| Compound | Case | Functional | Remark | Result |
|---|---|---|---|---|
| β-Si3N4(10-10) slab with 6.8 HF adsorbed per nm² of its initially bare face | 1.32 nm² cell | r2SCAN+rVV10 | a rebuilt layer, which a real surface needn't reach | Q_Bader (mean) of added F bound to 1 Si -0.88 e; average F–Si distance for added F with 1 bonded Si neighbours 1.590 Å |
| initially bare Al(100), after adsorbing 9.4 H per nm² | 1.27 nm² cell | r2SCAN+rVV10 | - | Q_Bader (mean) of added H bound to 2 Al -0.85 e; average H–Al distance for added H with 2 bonded Al neighbours 1.746 Å |
| fluorinated wurtzite ZnO(0001), with 5.6 bridging F per nm², after replacing 2.8 O per nm² by 2 F each | 1.08 nm² cell | r2SCAN+rVV10 | a rebuilt layer, which a real surface needn't reach; the polar slab has an unscreened field | avg. Bader charge of added F (bonded to 4 Zn, ≥1 of them > 0.6 Å above it) -0.80 e; ⟨d(F–Zn)⟩ for added F with 4-fold Zn coordination and at least one bonded Zn more than 0.6 Å above it 2.192 Å |
| Br-covered Ge(100) at 3.1 Br atoms/nm², starting from the clean p(2×2) buckled-dimer surface | 1.28 nm² cell | r2SCAN+rVV10 | - | Q_Bader (mean) of added Br bound to 1 Ge -0.45 e; average Br–Ge distance for added Br with 1 bonded Ge neighbours 2.322 Å |
| Br/RuAl(110) with 4.0 Br atoms nm⁻² adsorbed on the originally clean surface | 1.00 nm² cell | r2SCAN+rVV10 | r2SCAN+rVV10's magnetism here may be an artefact | mean Bader charge (added Br bonded to 1 Al and 2 Ru) -0.54 e; mean Br-Ru bond length (added Br bonded to 1 Al and 2 Ru) 2.613 Å; mean Br-Al bond length (added Br bonded to 1 Al and 2 Ru) 2.600 Å |
| clean Cu(111) surface after uptake of 27.3 O atoms/nm² | 0.66 nm² cell | r2SCAN+rVV10 | a rebuilt layer, which a real surface needn't reach | avg. Bader charge of added O (bonded to 4 Cu, ≥1 of them > 0.6 Å above it) -1.12 e; ⟨d(O–Cu)⟩ for added O with 4-fold Cu coordination and at least one bonded Cu more than 0.6 Å above it 1.898 Å |
| 4H-SiC(0001), with one H on each top Si atom, after replacing 12.2 H per nm² by F | 0.98 nm² cell | r2SCAN+rVV10 | a rebuilt layer, which a real surface needn't reach; on the hexagonally stacked one of this polytype's two terraces | Q_Bader (mean) of added F bound to 1 Si -0.86 e; average F–Si distance for added F with 1 bonded Si neighbours 1.581 Å |
| a rearranged form of amorphous InGaZnO4 with OH, after adsorbing 0.9 HCl per nm² | 1.16 nm² cell | r2SCAN+rVV10 | a rebuilt layer, which a real surface needn't reach; one patch of a glass that a learned potential made | Q_Bader (mean) of added Cl bound to 1 In -0.66 e; average Cl–In distance for added Cl with 1 bonded In neighbours 2.407 Å |
| AlN(10-10), with one NH2 on each top Al and one H on each top N, after adsorbing 4.3 HCl per nm² | 0.93 nm² cell | r2SCAN+rVV10 | - | Q_Bader (mean) of added H bound to 1 N 0.47 e; average H–N distance for added H with 1 bonded N neighbours 1.043 Å |
| amorphous HfO2 with 6.7 OH per nm², after replacing 1.7 OH per nm² by Cl | 1.20 nm² cell | r2SCAN+rVV10 | a rebuilt layer, which a real surface needn't reach; one patch of a glass that a learned potential made | Q_Bader (mean) of added Cl bound to 1 Hf -0.76 e; average Cl–Hf distance for added Cl with 1 bonded Hf neighbours 2.548 Å |
| initially bare Mo(100), after adsorbing 30.3 F per nm² | 0.79 nm² cell | r2SCAN+rVV10 | a rebuilt layer, which a real surface needn't reach; its electronic state is in doubt; r2SCAN+rVV10's magnetism here may be an artefact | Q_Bader (mean) of added F bound to 2 Mo -0.70 e; average F–Mo distance for added F with 2 bonded Mo neighbours 2.078 Å |
| Si0.5Ge0.5(100)-2×1 with one H per dimer atom, post-adsorption of 0.8 HCl/nm² | 1.23 nm² cell | r2SCAN+rVV10 | a rebuilt layer, which a real surface needn't reach; one random arrangement of the alloy | Q_Bader (mean) of added H bound to 1 Si -0.67 e; average H–Si distance for added H with 1 bonded Si neighbours 1.494 Å |
| initially bare GaAs(110), after adsorbing 4.4 HF per nm² | 1.35 nm² cell | r2SCAN+rVV10 | - | Q_Bader (mean) of added H bound to 1 As -0.13 e; average H–As distance for added H with 1 bonded As neighbours 1.504 Å |
| initially bare diamond(100), with symmetric dimers (2×1), after adsorbing 4.0 O per nm² | 1.01 nm² cell | r2SCAN+rVV10 | a rebuilt layer, which a real surface needn't reach; its electronic state is in doubt; r2SCAN+rVV10's magnetism here may be an artefact | Q_Bader (mean) of added O bound to 2 C -1.00 e; average O–C distance for added O with 2 bonded C neighbours 1.432 Å |
| clean Ir(111) surface after uptake of 5.2 H atoms/nm² | 0.76 nm² cell | r2SCAN+rVV10 | - | Q_Bader (mean) of added H bound to 1 Ir -0.06 e; average H–Ir distance for added H with 1 bonded Ir neighbours 1.584 Å |
| fluorinated m-ZrO2(001), with 7.5 bridging F per nm², after adsorbing 7.5 HF per nm² | 1.07 nm² cell | r2SCAN+rVV10 | a rebuilt layer, which a real surface needn't reach | Q_Bader (mean) of added F bound to 1 Zr -0.74 e; average F–Zr distance for added F with 1 bonded Zr neighbours 1.996 Å |
| reconstructed hydroxylated (0001) surface of hexagonal La2O3, carrying OH groups, following adsorption of 6.7 HF per nm² | 1.20 nm² cell | r2SCAN+rVV10 | a rebuilt layer, which a real surface needn't reach | Q_Bader (mean) of added H bound to 1 O 0.59 e; average H–O distance for added H with 1 bonded O neighbours 0.985 Å |
| initially bare anatase TiO2(101), after adsorbing 5.2 HBr per nm² | 1.16 nm² cell | r2SCAN+rVV10 | - | Q_Bader (mean) of added H bound to 1 O 0.63 e; average H–O distance for added H with 1 bonded O neighbours 0.967 Å |
| α-quartz SiO2(0001) with 9.7 geminal silanols per nm², after replacing 6.3 OH per nm² by F | 1.44 nm² cell | r2SCAN+rVV10 | - | Q_Bader (mean) of added F bound to 1 Si -0.86 e; average F–Si distance for added F with 1 bonded Si neighbours 1.573 Å |
| OH-terminated β-Ga2O3(010) (5.8 terminal and 5.8 bridging groups per nm²) after exchange of 5.8 OH groups per nm² for fluorine | 1.37 nm² cell | r2SCAN+rVV10 | - | Q_Bader (mean) of added F bound to 1 Ga -0.75 e; average F–Ga distance for added F with 1 bonded Ga neighbours 1.787 Å |
| Br-covered Si(100) at 3.4 Br atoms/nm², starting from the clean p(2×2) buckled-dimer surface | 1.18 nm² cell | r2SCAN+rVV10 | - | Q_Bader (mean) of added Br bound to 1 Si -0.69 e; average Br–Si distance for added Br with 1 bonded Si neighbours 2.233 Å |
| TiN(100), starting from the clean surface, with 1.4 N per nm² each exchanged for 3 F | 0.71 nm² cell | r2SCAN+rVV10 | - | Q_Bader (mean) of added F bound to 1 Ti -0.69 e; average F–Ti distance for added F with 1 bonded Ti neighbours 1.813 Å |
| GaN(0001), with OH on three in four of the top Ga atoms and H2O on the rest, after adsorbing 1.0 HF per nm² | 1.05 nm² cell | r2SCAN+rVV10 | the polar slab has an unscreened field; the starting surface has a lower form | Q_Bader (mean) of added H bound to 1 O 0.66 e; average H–O distance for added H with 1 bonded O neighbours 1.045 Å |
| rearranged OH-bearing amorphous Al2O3 slab with 1.8 F atoms per nm² in place of OH | 1.11 nm² cell | r2SCAN+rVV10 | one patch of a glass that a learned potential made | Q_Bader (mean) of added F bound to 1 Al -0.88 e; average F–Al distance for added F with 1 bonded Al neighbours 1.680 Å |
| F-terminated bixbyite In2O3(111) (fluorinated, 3.4 bridging F nm⁻²) with an additional 3.4 HF nm⁻² adsorbed | 1.78 nm² cell | r2SCAN+rVV10 | a rebuilt layer, which a real surface needn't reach | Q_Bader (mean) of added F bound to 3 In -0.79 e; average F–In distance for added F with 3 bonded In neighbours 2.216 Å |
| initially clean InP(110) with 4.1 adsorbed HCl molecules per nm² | 1.47 nm² cell | r2SCAN+rVV10 | - | Q_Bader (mean) of added Cl bound to 1 In -0.61 e; average Cl–In distance for added Cl with 1 bonded In neighbours 2.368 Å |